trigonal mercury cadmium selenide HgCdSe2 (#156) / r2SCAN+rVV10 (remark: may be too low, without LO-TO splitting) / highest phonon frequency: 196 cm-1
monoclinic VMn2SbO6 (#14), T/K = 600 / r2SCAN+U / cubic forces at classical thermal displacements percent of harmonic: 22 / four phonon percent of heat carrying phonons scattering: 25 / tunnelling percent of conductivity: 32
triclinic BaCo2P4O14 (#2) / r2SCAN+U and HSE06 / highest polar longitudinal frequency: 1265 cm-1
monoclinic CaGeSe2 (#6) / r2SCAN / powder d: 348 pm/V / largest d with pump and harmonic polarised alike: 611 pm/V / Miller ratio: 0.373 pm/V